Task: estimate the HSEsol result for hexagonal Y5Si3 [P63/mcm].
Answer: near-Fermi-level density of states (DOS, window half-width ≈ 0.4 eV) 0.433 states/eV per atom

Q: What does HISS give for the (1 0 0) surface of orthorhombic Cu5Ge [Cmmm] (7.3 Å film) (remark: doubtful: it includes the strain energy of another functional's geometry)?
A: The surface energy per unit area is 1.3 J m⁻².

Task: estimate the PBEsol+U result for a (111) film of EuPd3 (about 7 Å thick, with La for the outermost Eu).
Answer: electron work function 3.7 eV

Task: estimate the PBEsol result for a neutral gold-site vacancy (site 3 of 3) in monoclinic AuSn3 [C2] (32-atom cell, Sn-rich).
Answer: ΔEf 0.3 eV

Q: What does r²SCAN give for orthorhombic Nb8AsP7 [Amm2]?
A: The a is 3.347 Å, the lattice parameter b is 6.723 Å and the lattice parameter c is 22.99 Å.

Task: estimate the PBEsol result for the (1 0 1) surface of tetragonal Hf4ZnGa [P4/mcc] (8.1 Å film).
Answer: near-Fermi-level density of states (DOS, window half-width ≈ 0.2 eV) 1.082 states/eV per atom

Task: estimate the HSE06 result for Re substituting for Cu in BaCu2O2 [I41/amd] (1 in 12) (remark: doubtful: the cell isn't fully relaxed).
Answer: calculated largest Eg near the Fermi energy 1.201 eV and calculated energy gap between occupied and unoccupied states 1.201 eV

Q: What does PBEsol give for a (10-10)-oriented film of Zr6VGa2 (about 13 Å thick (on the ordered crystal's own axes), with In for the outermost Ga)?
A: The nearest-neighbor distance averaged over all atoms is 2.773 Å, the distance between the outermost atomic planes is 11.45 Å and the minimum distance d_min from a substitution site to any atom in the rest of the slab is 2.928 Å.

Q: What does HSE06 give for the (0 0 1) surface of tetragonal ScAgTe2 [P-421m] (4.6 Å film)?
A: The nearest-neighbor distance averaged over all atoms is 2.859 Å, the slab thickness d between the centres of the outermost atoms is 2.959 Å and the shortest interatomic distance is 2.859 Å.

Task: estimate the PET-OMat-S (machine-learned potential) result for the (11-20) surface of rhombohedral SrAu3 [R-3m] (4.7 Å film).
Answer: surface energy per unit area 0.6 J m⁻²

Q: What does HSE06 give for the (11-20) surface of trigonal Au3In3BiSb2 [P3m1] (6.9 Å film)?
A: The calculated energy band gap is 0.0 eV.

Task: estimate the HSE06+D3 result for monoclinic BeZnI4 [C2].
Answer: calculated largest Eg near the Fermi energy 4.165 eV and calculated energy gap between occupied and unoccupied states 4.165 eV

Task: estimate the r²SCAN result for zinc incorporated on the iron sublattice in cubic Nb6FeSn [Pm-3] (1 in 4).
Answer: near-Fermi-level density of states (DOS, window half-width ≈ 0.4 eV) 0.978 states/eV per atom, spin polarization near the Fermi level 15.06 %, total spin moment per cell 3.633 μB and maximum spin magnetic moment on a single atom 2.722 μB

Task: estimate the r²SCAN-L result for selenium incorporated on the sulfur sublattice (site 1 of 4) in monoclinic TaSn3S8 [P2/m] (1 in 16).
Answer: near-Fermi-level density of states (DOS, window half-width ≈ 0.4 eV) 0.171 states/eV per atom

Q: What does HSE06 give for the (11-20) surface of hexagonal UHg2 [P6/mmm] (7.6 Å film)?
A: The calculated energy band gap is 0.0 eV.

Task: estimate the PBEsol result for monoclinic Cd7SnS2Se6 [Cm] (remark: doubtful: it relaxed to a cell whose proportions differ from the given one's by over 8%).
Answer: near-Fermi-level density of states (DOS, window half-width ≈ 0.4 eV) 0.133 states/eV per atom